Calculated properties

## gaseous Cr(OH)2⁺, quartet, cation of: dihydroxochromium
ωB97X-D3(BJ) results
chromium–oxygen distance (centre to ligand): 1.690 angstrom
angle O-Cr-O: 144 °

## product complex of the gas-phase oxygen transfer CrO2Cl2 + CO → CrOCl2 + CO2, singlet
ωB97X-D3(BJ) results
remark: spin-contaminated
Cr-O internuclear distance for the bond broken in going from reactants to products: 2.20 angstrom
Mayer bond order for the chromium–oxygen bond that undergoes cleavage in the reaction: 0.20
C-O bond distance (bond that forms during the reaction): 1.18 angstrom
C-O Mayer bond order (bond formed by the reaction): 1.73

## gaseous CrO⁺, quartet, cation of: chromium monoxide
ωB97X-D3(BJ) results
Cr–O separation: 1.554 angstrom

## gaseous CrOF2⁺, doublet, cation of: difluorooxochromium
ωB97X-D3(BJ) results
Cr–O separation: 1.491 angstrom
chromium–fluorine distance (centre to ligand): 1.658 angstrom
angle F-Cr-F: 112 °
θ(F–Cr–O): 111 °

## gaseous CrO2I2, name: diiododioxochromium
ωB97X-D3(BJ) results
chromium–oxygen distance (centre to ligand): 1.532 angstrom
chromium–iodine distance (centre to ligand): 2.441 angstrom
angle I-Cr-I: 111 °
θ(I–Cr–O): 109 °
angle O-Cr-O: 110 °

## gaseous Cr(OAc)3
PBE0-D3(BJ) results
interatomic distance between the central chromium atom and the oxygen atom of the ligand: 1.995 angstrom
q_IAO of the central Cr: 1.50 e
q_Bader(Cr), central atom: 1.89 e

## gaseous CrO2Cl2⁻, doublet, anion of: dichlorodioxochromium
ωB97X-D3(BJ) results
chromium–oxygen distance (centre to ligand): 1.568 angstrom
chromium–chlorine distance (centre to ligand): 2.226 angstrom
angle Cl-Cr-Cl: 102 °
θ(Cl–Cr–O): 109 °
angle O-Cr-O: 117 °

## the gas-phase oxygen transfer CrO2Cl2 + CO → CrOCl2 + CO2
ωB97X-D3(BJ) results
distance between the Cr and O atoms of the reacting bond in the first reactant: 1.53 angstrom
MBO(Cr–O) for the reacting bond in the first reactant: 2.04
Hirshfeld charge q_Cr in reactant 1: 0.70 e